Simulation summary

Compound  Functional  Result
gas-phase addition Mo((CH3)3CN)2Cl2 + H2O → Mo((CH3)3CNH)((CH3)3CN)(OH)Cl2  ωB97X-D3(BJ)  entropy of activation at 298 K and 1 bar (singlet pathway, from separated reactants) -166.5 J/(mol K); zero-point vibrational energy contribution to the enthalpy of activation from separated reactants along the singlet path 1.0 kJ/mol
the gas-phase abstraction ScCp2Cl + H → ScCp2 + HCl  ωB97X-D3(BJ)  activation entropy ΔS‡ at 298 K and 1 bar for the doublet pathway from isolated reactants -86.3 J/(mol K); ZPE correction to the doublet barrier height measured from the isolated reactants 12.2 kJ/mol
gas-phase reaction WH$_3$F$_3$ + H$_2$ → WH$_4$F$_2$ + HF  ωB97X-D3(BJ)  entropy of activation at 298 K and 1 bar (singlet pathway, from separated reactants) -123.9 J/(mol K); zero-point vibrational energy contribution to the enthalpy of activation from separated reactants along the singlet path 10.5 kJ/mol
the gas-phase ligand exchange WCl5 + GeH4 → WHCl4 + GeH3Cl  ωB97X-D3(BJ)  activation entropy ΔS‡ at 298 K and 1 bar for the doublet pathway from isolated reactants -142.7 J/(mol K); ZPE correction to the doublet barrier height measured from the isolated reactants 7.7 kJ/mol
gas-phase protolysis MoH2(EtCp)2 + N2H4 → MoH(NH2NH)(EtCp)2 + H2  ωB97X-D3(BJ)  entropy of activation at 298 K and 1 bar (singlet pathway, from separated reactants) -178.7 J/(mol K); zero-point vibrational energy contribution to the enthalpy of activation from separated reactants along the singlet path -3.8 kJ/mol
gas-phase reaction MoI$_4$ + H$_2$O$_2$ → Mo(OOH)I$_3$ + HI  ωB97X-D3(BJ)  triplet-path activation entropy from the free reactants (298 K, 1 bar) -161.2 J/(mol K); ZPE(TS) − ZPE(separated reactants) for the triplet channel -9.6 kJ/mol
the gas-phase silylation ScBr3 + Si2Cl6 → Sc(SiCl3)Br2 + SiBrCl3  ωB97X-D3(BJ)  entropy of activation at 298 K and 1 bar (singlet pathway, from separated reactants) -196.9 J/(mol K); zero-point vibrational energy contribution to the enthalpy of activation from separated reactants along the singlet path 2.2 kJ/mol
gas-phase protolysis MgCp2 + HCl → MgCpCl + CpH  ωB97X-D3(BJ)  entropy of activation at 298 K and 1 bar (singlet pathway, from separated reactants) -124.6 J/(mol K); zero-point vibrational energy contribution to the enthalpy of activation from separated reactants along the singlet path 1.3 kJ/mol
exchange reaction MoOCl$_4$(g) + Ga(CH$_3$)$_3$(g) → MoO(CH$_3$)Cl$_3$(g) + Ga(CH$_3$)$_2$Cl(g)  ωB97X-D3(BJ)  entropy of activation at 298 K and 1 bar (singlet pathway, from separated reactants) -194.8 J/(mol K); zero-point vibrational energy contribution to the enthalpy of activation from separated reactants along the singlet path 7.7 kJ/mol
gas-phase proton-transfer reaction Al(CH3)Cl2 + HCl → AlCl3 + CH4  ωB97X-D3(BJ)  entropy of activation at 298 K and 1 bar (singlet pathway, from separated reactants) -147.5 J/(mol K); zero-point vibrational energy contribution to the enthalpy of activation from separated reactants along the singlet path 0.9 kJ/mol
formation of Al(CH$_3$)$_2$ and CHF$_3$ from AlH(CH$_3$)$_2$ and CF$_3$ via gas-phase abstraction  ωB97X-D3(BJ)  activation entropy ΔS‡ at 298 K and 1 bar for the doublet pathway from isolated reactants -157.7 J/(mol K); ZPE correction to the doublet barrier height measured from the isolated reactants -0.8 kJ/mol
oxidative addition reaction Ir(CH$_2$CHCH$_2$)(CO)$_2$ + H$_2$O → IrH(CH$_2$CHCH$_2$)(OH)(CO)$_2$ in the gas phase  ωB97X-D3(BJ)  entropy of activation at 298 K and 1 bar (singlet pathway, from separated reactants) -151.5 J/(mol K); zero-point vibrational energy contribution to the enthalpy of activation from separated reactants along the singlet path -0.9 kJ/mol
bimolecular gas-phase addition [Ta((CH$_3$)$_3$CN)(N(CH$_3$)$_2$)3] + Si$_2$H$_6$ → [Ta(SiH$_3$NC(CH$_3$)$_3$)(N(CH$_3$)$_2$)3(SiH$_3$)]  ωB97X-D3(BJ)  entropy of activation at 298 K and 1 bar (singlet pathway, from separated reactants) -203.1 J/(mol K); zero-point vibrational energy contribution to the enthalpy of activation from separated reactants along the singlet path 11.4 kJ/mol
the gas-phase oxidative addition Rh(CH2CHCH2)(CO)2 + H2S → RhH(CH2CHCH2)(SH)(CO)2  ωB97X-D3(BJ)  entropy of activation at 298 K and 1 bar (singlet pathway, from separated reactants) -150.3 J/(mol K); zero-point vibrational energy contribution to the enthalpy of activation from separated reactants along the singlet path 2.2 kJ/mol
oxidative addition reaction RhCl(CO) + HBr → RhHBrCl(CO) in the gas phase  ωB97X-D3(BJ)  triplet-path activation entropy from the free reactants (298 K, 1 bar) -111.6 J/(mol K); ZPE(TS) − ZPE(separated reactants) for the triplet channel -0.7 kJ/mol
the gas-phase protolysis MoOF4 + (CH3)2NNH2 → MoO(CH3N(CH3)NH)F3 + HF  ωB97X-D3(BJ)  entropy of activation at 298 K and 1 bar (singlet pathway, from separated reactants) -192.9 J/(mol K); zero-point vibrational energy contribution to the enthalpy of activation from separated reactants along the singlet path -1.9 kJ/mol